Calculated properties

[DFT-HSE06] YCuS2 (space group P-421m): ΔH_f = -1.6 eV per atom
[DFT-PBEsol] RbBiSeTe (space group R3m): ΔH_f = -0.7 eV per atom
[MACE-MPA-0 (machine-learned potential)] LaLuScAu3 (space group I4/mmm): ΔH_f = -0.8 eV per atom
[DFT-PBEsol] Ta3AlC (space group Cmcm): ΔH_f = -0.5 eV per atom
[PET-OMAD-S (machine-learned potential)] HfVInC (space group P-3m1): ΔH_f = -0.6 eV per atom
[DFT-HSE06] Ti2VZn (space group P4/mmm) (remark: doubtful: it includes the strain energy of another functional's geometry): ΔH_f = -0.1 eV per atom
[DFT-HSE06] Co2TiSi2 (space group I4/mmm): ΔH_f = -0.5 eV per atom
[DFT-HSE06] Y6NbO12 (space group R-3): ΔH_f = -3.4 eV per atom
[r2SCAN+SOC] Ba2F5 (space group Ibam): ΔH_f = -3.5 eV per atom
[SevenNet-0 (machine-learned potential)] LaYPd2 (space group Amm2): ΔH_f = -0.9 eV per atom
[DFT (LDA)] MoPt3Al2 (space group P4/mmm): ΔH_f = -0.7 eV per atom
[DFT-r2SCAN] Rb2BaSnI6 (space group R3): ΔH_f = -1.6 eV per atom
[DFT (LDA)] Rb2LuGaBr3Cl3 (space group P1) (remark: doubtful: it includes the strain energy of another functional's geometry): ΔH_f = -1.9 eV per atom
[optB86b-vdW] RuPt3 (space group Cmmm): ΔH_f = 0.1 eV per atom
[SevenNet-l3i5 (machine-learned potential)] Ti2GeN (space group P63/mmc): ΔH_f = -1.3 eV per atom
[DFT-PBEsol] YLu3Co4C4 (space group I-42m): ΔH_f = -0.4 eV per atom
[DFT (LDA)] SrTiO3 (space group P21/m) (remark: doubtful: it includes the strain energy of another functional's geometry): ΔH_f = -3.4 eV per atom; vs experiment: SrTiO3 (Pm-3m): formation enthalpy -3.4666 eV/atom (298 K)
[DFT-r2SCAN] NaLi3ZrSe4 (space group P-43m): ΔH_f = -1.4 eV per atom
[DFT-HSE06] Lu3TaO7 (space group C2221): ΔH_f = -3.5 eV per atom
[r2SCAN+rVV10] Pb2Cd2S3Se (space group R-3m) (remark: doubtful: it includes the strain energy of another functional's geometry): ΔH_f = -0.7 eV per atom
[DFT (LDA)] MgZn3Se3Te (space group Amm2): ΔH_f = -0.7 eV per atom
[DFT-r2SCAN] LaPdAuZn (space group R3m): ΔH_f = -0.7 eV per atom
[DFT-PBEsol] SrSbPO6 (space group P312): ΔH_f = -2.2 eV per atom
[DFT-PBEsol] Ba2NbSnO6 (space group P4/mmm): ΔH_f = -2.6 eV per atom
[DFT-r2SCAN] WTaNbRu3 (space group P4mm): ΔH_f = -0.1 eV per atom
[PET-OMat-S (machine-learned potential)] PtAl (space group P3m1): ΔH_f = -0.6 eV per atom; vs experiment: PtAl (P213): formation enthalpy -47.95 kcal/mol (298 K)
[DFT-PBEsol] Zr2NbB6 (space group P6/mmm): ΔH_f = -1.0 eV per atom
[DFT-PBEsol] Ba2Zn4Bi3P (space group C222): ΔH_f = -0.4 eV per atom
[SOGGA] IrAlS (space group Pmn21): ΔH_f = -0.5 eV per atom
[DFT-HSE06] Zn2SnSe3S (space group Cm): ΔH_f = -0.7 eV per atom
[AM05] Mo8SiGe3 (space group P422): ΔH_f = -0.1 eV per atom
[r2SCAN+SOC] PdAuSb2 (space group P-3m1): ΔH_f = -0.2 eV per atom